Simulation summary

compound  space group  system  method  remark  result
alpha-quartz SiO2  P3221  C on O's site next to S on O's site, in its lowest form at each charge  HSE06  not checked against measurements  Ω_rel at q = 0 7.8 Å³; slope of the defect formation energy versus biaxial strain in the (001) plane (tensile positive) for charge state 0 -3 meV/%; strain sensitivity of the defect formation energy under [100] uniaxial tensile stress, signed minimum over orientations (q = 0) -55 meV/%; strain sensitivity of the defect formation energy under [100] uniaxial tensile stress, signed maximum over orientations (q = 0) 27 meV/%
cubic GaP  -  complex formed by Se on the P site and a missing P atom, ground-state configuration along the migration path  HSE06  a rival form or path lies close; not checked against measurements  defect relaxation volume in charge state -2 at EF = E_VBM -0.7 Å³; relaxation volume in charge state -2 with the Fermi level at the conduction band minimum 5.7 Å³
ZrN  Fm-3m, No. 225  S bound to the N vacancy, S at a site neighboring 6 Zr  r2SCAN  rough, from a coarse k-mesh  relaxation volume 11.2 Å³
TaB2  P6/mmm  Cl migration by the interstitial mechanism, at the highest saddle for diffusion in three dimensions, Cl next to 2 B, host B displaced off the lattice sites  r2SCAN  the real crystal is probably full of vacancies, unlike this ideal one; rough, from a coarse k-mesh  relaxation volume 27.2 Å³
Si2N2O  Cmc2_1, No. 36  complex formed by Al on the Si site and a missing N atom, charge-state-specific ground-state geometry  DD-r²SCAN  not checked against measurements  defect relaxation volume in charge state -1 at EF = E_VBM 5.4 Å³; relaxation volume in charge state -1 with the Fermi level at the conduction band minimum -4.7 Å³
diamond cubic Si  Fd-3m  Se on Si's site next to Sn on Si's site, in its lowest form at each charge  r2SCAN  -  defect relaxation volume in charge state +2 at EF = E_VBM 17.3 Å³; relaxation volume in charge state +2 with the Fermi level at the conduction band minimum 11.6 Å³; change in formation energy per unit tensile biaxial strain in the (001) plane for charge state +2 with the Fermi level at the valence band maximum -132 meV/%; strain derivative of the defect formation energy for uniaxial stress along [110] (tensile strain positive), charge state +2, EF at the VBM, minimum over defect orientations -66 meV/%; maximum strain derivative of the defect formation energy over orientations, uniaxial tension along [110], charge state +2, Fermi level at the VBM -58 meV/%
alpha-quartz GeO2  P3_121, No. 152  Ti on the Ge site, charge-state-specific ground-state geometry  HSE06  not checked against measurements  Ω_rel at q = 0 11.4 Å³; slope of the defect formation energy versus biaxial strain in the (001) plane (tensile positive) for charge state 0 -42 meV/%; strain sensitivity of the defect formation energy under [100] uniaxial tensile stress, signed minimum over orientations (q = 0) -24 meV/%; strain sensitivity of the defect formation energy under [100] uniaxial tensile stress, signed maximum over orientations (q = 0) 0 meV/%
TiSi2  Cmcm, No. 63  B bound to the Ti vacancy, B adjacent to 3 Si and 3 Ti, with off-site displacement of host Si  r2SCAN  rough, from a coarse k-mesh  relaxation volume -3.5 Å³
4H-SiC  P63mc  S on Si's site next to a vacancy of Si, in the lowest form on its migration path  PBEsol  a rival form or path lies close; not checked against measurements  defect relaxation volume in charge state +1 at EF = E_VBM -9.5 Å³; relaxation volume in charge state +1 with the Fermi level at the conduction band minimum -9.3 Å³
cubic BAs  F-43m  Si on B's site next to a vacancy of B, in its lowest form at each charge  DD-r²SCAN  the spin is unsure; not checked against measurements  Ω_rel at q = 0 11.5 Å³; biaxial strain coefficient of the defect formation energy ((001) plane, tensile positive), lowest value over all orientations, charge state 0 -202 meV/%; biaxial strain coefficient of the defect formation energy ((001) plane, tensile positive), highest value over all orientations, charge state 0 -77 meV/%; strain sensitivity of the defect formation energy under [110] uniaxial tensile stress, signed minimum over orientations (q = 0) -114 meV/%; strain sensitivity of the defect formation energy under [110] uniaxial tensile stress, signed maximum over orientations (q = 0) -36 meV/%
rhombohedral LaAlO3  R-3c  Sb on Al's site, in its lowest form at each charge  r2SCAN  rough, as the host's stress is far from linear; not checked against measurements  defect relaxation volume in charge state +2 at EF = E_VBM 11.9 Å³; relaxation volume in charge state +2 with the Fermi level at the conduction band minimum 10.0 Å³; change in formation energy per unit tensile biaxial strain in the (001) plane for charge state +2 with the Fermi level at the valence band maximum -242 meV/%; ∂E_form/∂ε for [100] uniaxial loading with free lateral relaxation, tensile strain positive, charge +2, Fermi energy at the VBM -54 meV/%
IrO2  P4_2/mnm, No. 136  I bound to the O vacancy, 4 Ir and 6 O around the iodine atom  r2SCAN  rough, from a coarse k-mesh  relaxation volume 19.2 Å³
wurtzite GaN  P6_3mc, No. 186  complex formed by Fe on the Ga site and the Li interstitial, charge-state-specific ground-state geometry  HSE06  not checked against measurements  defect relaxation volume in charge state +1 at EF = E_VBM 5.9 Å³; relaxation volume in charge state +1 with the Fermi level at the conduction band minimum 12.0 Å³; change in formation energy per unit tensile biaxial strain in the (001) plane for charge state +1 with the Fermi level at the valence band maximum -146 meV/%; strain derivative of the defect formation energy for uniaxial stress along [100] (tensile strain positive), charge state +1, EF at the VBM, minimum over defect orientations -51 meV/%; maximum strain derivative of the defect formation energy over orientations, uniaxial tension along [100], charge state +1, Fermi level at the VBM -47 meV/%
beta-Ga2O3  C2/m  vanadium (V, which isn't a vacancy) on Ga's site, in its lowest form at each charge  DD-r²SCAN  not checked against measurements  defect relaxation volume in charge state +2 at EF = E_VBM 2.0 Å³; relaxation volume in charge state +2 with the Fermi level at the conduction band minimum 16.4 Å³; change in formation energy per unit tensile biaxial strain in the (001) plane for charge state +2 with the Fermi level at the valence band maximum -29 meV/%; ∂E_form/∂ε for [100] uniaxial loading with free lateral relaxation, tensile strain positive, charge +2, Fermi energy at the VBM -16 meV/%
wurtzite AlN  -  complex formed by Zn on the Al site and Zn on the Al site, charge-state-specific ground-state geometry  DD-r²SCAN  not checked against measurements  Ω_rel at q = 0 8.5 Å³; slope of the defect formation energy versus biaxial strain in the (001) plane (tensile positive) for charge state 0 -272 meV/%; strain sensitivity of the defect formation energy under [100] uniaxial tensile stress, signed minimum over orientations (q = 0) -102 meV/%; strain sensitivity of the defect formation energy under [100] uniaxial tensile stress, signed maximum over orientations (q = 0) -94 meV/%
HfZrO4  Pc, No. 7  complex formed by C on the O site and Mg on the Hf site, ordered alloy, ground-state structure in each charge state  HSE06  not checked against measurements  defect relaxation volume in charge state -2 at EF = E_VBM 7.2 Å³; relaxation volume in charge state -2 with the Fermi level at the conduction band minimum 3.7 Å³; change in formation energy per unit tensile biaxial strain in the (001) plane for charge state -2 with the Fermi level at the valence band maximum -62 meV/%; ∂E_form/∂ε for [100] uniaxial loading with free lateral relaxation, tensile strain positive, charge -2, Fermi energy at the VBM 110 meV/%